Calculated properties

tetragonal Ag₂Gd₂In (P4/mbm), in the Gd₂Ni₂In lattice by DFT-PBEsol -> net moment 2.88 μB per atom
orthorhombic Fe₃Ni₂Pd₂Pt (Amm2) by EV93 -> net moment 1.37 μB per atom
Co2Ir3Al4 (Pmmm), spins 120° spiral by DFT-PBEsol -> net moment 0.00 μB per atom
triclinic Cl₁₂NiTa₂ (P-1) by rVV10 -> net moment 0.13 μB per atom
tetragonal Al₄CoPt₅ (P4/mmm) by vdW-DF-C09 -> net moment 0.18 μB per atom
VMnPd6 (P4/mmm) by PBEsol+SOC -> net moment 0.59 μB per atom
hexagonal Al₃PtTi₂ (P6₃/mmc), biaxially strained by +3% in the (0001) plane by hybrid DFT (HSE06) (remark: doubtful) -> net moment 0.49 μB per atom
monoclinic Ca₂CuF₈ (C2/m), biaxially strained by +1% in the (010) plane by AM05 -> net moment 0.00 μB per atom